- CaCu2Al in R-3m, no. 166: SOGGA density of states within about 0.4 eV of the Fermi level 0.441 states/eV per atom
- CaLa2Au6 in P6/mmm, no. 191: hybrid DFT (HSE06) density of states within about 0.4 eV of the Fermi level 0.518 states/eV per atom
- La2Pd3AuSb4 in P-4m2, no. 115, neutral V(Sb) (site 1 of 3), 30-atom supercell: hybrid DFT (HSE06) density of states within about 0.4 eV of the Fermi level 0.308 states/eV per atom
- NbNiSn in F-43m, neutral Nb interstitial, 24-atom cell: MS1 density of states within about 0.4 eV of the Fermi level 0.879 states/eV per atom
- Zr2Pt2GaAl in P-6m2, neutral Al vacancy, 36-atom cell: DFT-PBEsol density of states within about 0.4 eV of the Fermi level 0.619 states/eV per atom
- AgCu2O4 in C2/c, no. 15, Pt(Cu), sublattice concentration 1/8: HISS+SOC density of states within about 0.4 eV of the Fermi level 0.226 states/eV per atom
- Au4AgCu2Sn5 in P3m1, no. 156, neutral V(Sn) (site 2 of 5), 36-atom supercell: r2SCAN+D3(BJ) density of states within about 0.4 eV of the Fermi level 0.358 states/eV per atom
- Mg8Ag2In in Imm2: r2SCAN+rVV10 density of states within about 0.4 eV of the Fermi level 0.297 states/eV per atom
- D011 NiAl3: r2SCAN+SOC density of states within about 0.4 eV of the Fermi level 0.267 states/eV per atom
- ScCuGe in P31m: r2SCAN+SOC density of states within about 0.4 eV of the Fermi level 0.189 states/eV per atom
- Mg3IrGa3Ge2 in P31m, no. 157: DFT (r2SCAN) density of states within about 0.4 eV of the Fermi level 0.329 states/eV per atom
- Y3ZnGa3Ge2 in P31m, no. 157, neutral V(Y), 27-atom supercell: DFT (r2SCAN) density of states within about 0.4 eV of the Fermi level 0.339 states/eV per atom
- ScZnGa5 in P4/mmm, no. 123, neutral B(i), 28-atom supercell: DFT (LDA) density of states within about 0.4 eV of the Fermi level 0.362 states/eV per atom
- ZrTa5Al2C4 in P-3m1, no. 164, Ti(Ta) (site 3 of 3), sublattice concentration 1/20: DFT-PBEsol density of states within about 0.4 eV of the Fermi level 0.272 states/eV per atom
- RuO2 in Pa-3, S substituting for O, 1 in 32: hybrid DFT (HSE06) density of states within about 0.4 eV of the Fermi level 0.290 states/eV per atom
- Ta2NbW2Mo2 in Amm2: DFT (r2SCAN) density of states within about 0.4 eV of the Fermi level 0.609 states/eV per atom, energy of mixing from Ta3W2Mo2 and Nb3W2Mo2 in the Fmmm structure 1.098 meV/atom
- L12 TiPt3 in Pm-3m, no. 221, In(Ti), sublattice concentration 1/8: hybrid DFT (HSE06) density of states within about 0.4 eV of the Fermi level 0.224 states/eV per atom
- NbTi2SnS8 in C2, Zr substituting for Ti (site 1 of 2), 1 in 8: DFT (r2SCAN) density of states within about 0.4 eV of the Fermi level 0.320 states/eV per atom
- Ti4ZnGe7 in I-4m2, no. 119: DFT (r2SCAN) density of states within about 0.4 eV of the Fermi level 0.372 states/eV per atom
- Ti2PdNiSi4 in Pm, no. 6: hybrid DFT (HSE06) density of states within about 0.4 eV of the Fermi level 0.303 states/eV per atom
- TiNbCo8Al2 in P3m1, no. 156: DFT-PBEsol density of states within about 0.4 eV of the Fermi level 1.253 states/eV per atom, spin polarisation near the Fermi level -15.93 %, largest spin moment on one atom 0.884 μB
- CaPd4Ga6 in P-6m2, no. 187, Al(Ga) (11-fold site), 16.7% Al doping: DFT (r2SCAN) density of states within about 0.4 eV of the Fermi level 0.339 states/eV per atom
- A15 V3Pt in Pm-3n, no. 223, Cu(Pt), sublattice concentration 1/8: DFT-PBEsol density of states within about 0.4 eV of the Fermi level 1.217 states/eV per atom
- CoCuAl in P3m1, no. 156: DFT (r2SCAN) density of states within about 0.4 eV of the Fermi level 0.485 states/eV per atom, spin polarisation near the Fermi level -27.05 %, largest spin moment on one atom 1.520 μB